First-principles data

With DFT (r2SCAN), we obtain for a single He atom inserted into amorphous W2N (in one cell, at the most stable site, with nearby atoms N 2.14, N 2.26, N 2.38, N 2.45, W 2.57, W 2.82, W 2.85, W 2.86, W 2.95, W 3.23, W 3.23, W 3.27 Å away) (remark: a learned potential made the glass) a He vibrational frequency (frozen host, lowest of three modes) of 253 cm⁻¹, an intermediate of the three vibrational eigenfrequencies of the He atom in a static host of 406 cm⁻¹ and a highest of the three He vibrational frequencies with host atoms fixed of 647 cm⁻¹.